{"compound": "TiSTe", "space_group": "P2/m", "method": "rMS-RPBEl", "DOS within ~0.2 eV of E_F [states/eV per atom]": 0.276}
{"compound": "SrCa2MgAu4", "space_group": "R-3m", "system": "(10-10) surface, 5.7 Å film", "method": "HSE06", "remark": "doubtful", "DOS within ~0.2 eV of E_F [states/eV per atom]": 0.512}
{"compound": "intermetallic PdCuSn2 (11-20) surface", "space_group": "P-3m1", "system": "thickness t = 4.1 Å", "method": "r2SCAN", "remark": "doubtful", "DOS within ~0.2 eV of E_F [states/eV per atom]": 0.419}
{"compound": "Ca2LaAg2Ge2", "space_group": "R-3m", "system": "(11-20) surface, 9.1 Å film", "method": "HSE06", "DOS within ~0.2 eV of E_F [states/eV per atom]": 0.315}
{"compound": "intermetallic Nb2Mo3 (110) surface", "space_group": "P4/mmm", "system": "thickness t = 6.7 Å", "method": "r2SCAN", "DOS within ~0.2 eV of E_F [states/eV per atom]": 1.102}
{"compound": "hafnium gallium carbide (Hf2GaC)", "space_group": "R-3m", "system": "(11-20) surface plane, thickness t = 6.5 Å", "method": "r2SCAN", "remark": "doubtful", "DOS within ~0.2 eV of E_F [states/eV per atom]": 0.627}
{"compound": "intermetallic Y4RuPt3 (110) surface", "space_group": "P4/mmm", "system": "thickness t = 9.7 Å", "method": "optPBE-vdW", "remark": "doubtful", "DOS within ~0.2 eV of E_F [states/eV per atom]": 0.603}
{"compound": "Ag3Zn3Al2", "space_group": "C2/m", "system": "(010) surface, 9.1 Å film", "method": "r2SCAN", "DOS within ~0.2 eV of E_F [states/eV per atom]": 0.335}
{"compound": "diuranium trinitride (U2N3)", "space_group": "P-3m1", "method": "PBEsol", "DOS within ~0.2 eV of E_F [states/eV per atom]": 1.004, "spin polarization P close to the Fermi level [%]": 72.70, "largest local magnetic moment (spin contribution) [Bohr magnetons]": 1.107}
{"compound": "yttrium nickel aluminum germanide (Y3NiAl3Ge2)", "space_group": "P-62m", "method": "HSE12s", "DOS within ~0.2 eV of E_F [states/eV per atom]": 0.410}
{"compound": "Y2GaSi2", "system": "(100) film, about 8 Å thick (on the ordered crystal's own axes)", "method": "PBEsol", "DOS within ~0.2 eV of E_F [states/eV per atom]": 0.622}
{"compound": "intermetallic Nb4VGa3 (101) surface", "space_group": "I4/mcm", "system": "thickness t = 4.4 Å", "method": "BEEF-vdW", "DOS within ~0.2 eV of E_F [states/eV per atom]": 0.795}
{"compound": "Mn3Rh2Pt", "space_group": "P-3m1", "system": "(10-10) surface, 7.4 Å film", "method": "vdW-DF2", "DOS within ~0.2 eV of E_F [states/eV per atom]": 0.987, "spin polarization P close to the Fermi level [%]": 33.79, "largest local magnetic moment (spin contribution) [Bohr magnetons]": 4.193}
{"compound": "intermetallic CrIr3 (100) surface", "space_group": "Pmmn", "system": "thickness t = 8.5 Å", "method": "PBEsol", "DOS within ~0.2 eV of E_F [states/eV per atom]": 1.044, "spin polarization P close to the Fermi level [%]": 11.57, "largest local magnetic moment (spin contribution) [Bohr magnetons]": 1.564}
{"compound": "intermetallic PtAg5 (10-10) surface", "space_group": "P-62m", "system": "thickness t = 4.3 Å", "method": "r2SCAN", "DOS within ~0.2 eV of E_F [states/eV per atom]": 0.324}
{"compound": "intermetallic VPd2Cu (110) surface", "space_group": "P4/mmm", "system": "thickness t = 3.8 Å", "method": "PBEsol", "DOS within ~0.2 eV of E_F [states/eV per atom]": 0.966, "spin polarization P close to the Fermi level [%]": -14.88, "largest local magnetic moment (spin contribution) [Bohr magnetons]": 1.077}
{"compound": "tantalum vanadium carbide (Ta3V2C5)", "system": "film with its surfaces parallel to the (100) planes, thickness ≈ 9 Å, indexed as {211} in the underlying cubic cell, W substituted for the outermost Ta", "method": "OFR2", "DOS within ~0.2 eV of E_F [states/eV per atom]": 0.438}
{"compound": "In4GeS3 (001) surface", "space_group": "Pmmn", "system": "thickness t = 8.5 Å", "method": "r²SCAN+rVV10", "DOS within ~0.2 eV of E_F [states/eV per atom]": 0.168}
{"compound": "La2YRhPd2Sn3", "space_group": "Amm2", "system": "(010) surface, 13.1 Å film", "method": "BEEF-vdW", "DOS within ~0.2 eV of E_F [states/eV per atom]": 0.590}
{"compound": "ordered Ba0.5Ca0.5AgZn (11-20) surface", "space_group": "P-3m1", "system": "thickness t = 7.0 Å", "method": "HSE06", "DOS within ~0.2 eV of E_F [states/eV per atom]": 0.528}
{"compound": "intermetallic TiIn2 (100) surface", "space_group": "Cmmm", "system": "thickness t = 6.3 Å", "method": "r2SCAN", "DOS within ~0.2 eV of E_F [states/eV per atom]": 0.801}
{"compound": "Sc2NO", "space_group": "C2/c", "system": "(110) surface, 9.5 Å film", "method": "PBEsol", "DOS within ~0.2 eV of E_F [states/eV per atom]": 0.384}
{"compound": "intermetallic HfPdAgIn (110) surface", "space_group": "F-43m", "system": "thickness t = 4.7 Å", "method": "PBEsol", "DOS within ~0.2 eV of E_F [states/eV per atom]": 0.683}
{"compound": "hafnium chromium silicide (HfCrSi)", "space_group": "Pnma", "system": "(010) surface plane, thickness t = 6.8 Å", "method": "HSE06", "DOS within ~0.2 eV of E_F [states/eV per atom]": 0.373}
{"compound": "intermetallic ScZnIn", "space_group": "P63mc", "method": "PBEsol", "DOS within ~0.2 eV of E_F [states/eV per atom]": 0.280, "arithmetic mean of the Voigt and Reuss shear moduli [GPa]": 55.26, "Hill-averaged Young's modulus [GPa]": 134.7, "elastic stiffness constant C11 [GPa]": 162.3, "elastic stiffness constant C12 [GPa]": 60.18, "elastic stiffness constant C13 [GPa]": 41.29}
{"compound": "intermetallic CaScTiPt2 (100) surface", "space_group": "I-4m2", "system": "thickness t = 8.7 Å", "method": "HISS", "DOS within ~0.2 eV of E_F [states/eV per atom]": 0.655}
{"compound": "intermetallic Zr2Sn (11-20) surface", "space_group": "P63/mmc", "system": "thickness t = 10.0 Å", "method": "r2SCAN", "remark": "doubtful", "DOS within ~0.2 eV of E_F [states/eV per atom]": 0.654}
{"compound": "intermetallic MnAl3 (100) surface", "space_group": "P42/mnm", "system": "thickness t = 15.5 Å", "method": "r2SCAN", "DOS within ~0.2 eV of E_F [states/eV per atom]": 0.253, "spin polarization P close to the Fermi level [%]": 30.63, "largest local magnetic moment (spin contribution) [Bohr magnetons]": 4.042}
{"compound": "iridium gold silicide (Ir2AuSi2)", "space_group": "I4/mmm", "method": "HSE06", "DOS within ~0.2 eV of E_F [states/eV per atom]": 0.135}
{"compound": "TaNb2Mo5", "space_group": "I4/mmm", "system": "(100) surface, 4.5 Å film", "method": "HSE06", "remark": "doubtful", "DOS within ~0.2 eV of E_F [states/eV per atom]": 0.996}
{"compound": "intermetallic Co3Cu2Al2 (11-20) surface", "space_group": "R3m", "system": "thickness t = 3.9 Å", "method": "PBEsol", "DOS within ~0.2 eV of E_F [states/eV per atom]": 0.797, "spin polarization P close to the Fermi level [%]": -53.75, "largest local magnetic moment (spin contribution) [Bohr magnetons]": 1.908}
{"compound": "lanthanum rhodium phosphide (LaRhP)", "space_group": "I41md", "method": "r2SCAN", "DOS within ~0.2 eV of E_F [states/eV per atom]": 0.527}